First-principles data

[RPBE//rev-vdW-DF2] *SiF₃ → *SiF₂ + *F on CoSi₂(111) (Si-terminated) (remark: not checked against measurements): reaction energy (each species adsorbed separately) = 0.52 eV
[RPBE//rev-vdW-DF2] surface dissociation step CHNH₂* + * → CNH₂* + H* on Ni/Si-terminated NiSi(111) (remark: not checked against measurements): reaction energy (each species adsorbed separately) = 0.42 eV
[optB88-vdW//r2SCAN+rVV10] amorphous HfO2 with 6.7 OH per nm², reaction Hf(NEtMe)4 → HfC12H32N4(H)* (in which the surface's O-H bond parts, with what it took from the surface in brackets; Hf(NEtMe)4 = tetrakis(ethylmethylamido)hafnium) at a full inhibitor layer of bis(dimethylamino)dimethylsilane (bound by SiMe2(NMe2)2 + H* → SiC4H12N* + C2H7N; 1.7 per nm²), less one molecule per cell,, 1.19 nm² cell (remark: not checked against measurements; a product has no bond to the surface, and might desorb; one patch of a glass that a learned potential made): reaction energy (from the separated reactants to the adsorbed products) = -1.91 eV
[r2SCAN+rVV10//rev-vdW-DF2] Ta(NH)F₄* dissociation to TaNF₄* + H* over ε-TaN(101̄1) with N termination (remark: this method puts whole depositions too far uphill): reaction energy (each species adsorbed separately) = -0.91 eV
[rev-vdW-DF2] the reaction Ru(chd)* → Ru* + chd* on Ru(0001) precovered with 1.9 C6H6 per nm², 1.59 nm² cell, chd: 1,3-cyclohexadiene (remark: this method puts whole depositions too far uphill): reaction energy (each species adsorbed separately) = 0.37 eV
[ωB97M-V//r2SCAN+rVV10] β-Si₃N₄(0001) with 6.0 OH/nm² and 6.0 NH/nm², reaction O-H* + Ru(EtCp)2 → O-Ru(EtCp)* + EtCpH (Ru(EtCp)2 = bis(ethylcyclopentadienyl)ruthenium), 1.50 nm² supercell (remark: not checked against measurements; the slab has a lower form): reaction energy (from the separated reactants to the adsorbed products) = 0.81 eV, reaction energy (from the separated reactants to the separated products) = 2.10 eV, reaction energy (from the separated reactants to the separated products, with the surface annealed) = 1.93 eV, desorption energy of the gaseous product = 1.29 eV
[optB88-vdW//r2SCAN+rVV10] AlN(0001) with 3/4 ML NH₂ and 1/4 ML NH₃ on the top-layer Al atoms, reaction NH2* + EtOH → OEt* + NH3 (EtOH = ethanol), 1.00 nm² supercell (remark: not checked against measurements; the polar slab has an unscreened field): reaction energy (from the separated reactants to the separated products) = -0.64 eV
[rev-vdW-DF2//r2SCAN+rVV10] (100)-(2×1) Si₀.₅Ge₀.₅ with one H on each dimer atom, etch step (*Ge)2SiH2 + H(g) → (*Ge)SiH3 + *Ge• (H• breaking the Si-Ge back bond, from the Si side; once the site has reacted with 1 H2), initial bond lengths at one Si site: Si–H 1.49 and 1.49 Å, Si–Ge 2.38 and 2.38 Å, cell area 1.22 nm² (remark: not checked against measurements; its electronic state is in doubt; one random arrangement of the alloy): reaction energy (from the separated reactants to the product) = -1.40 eV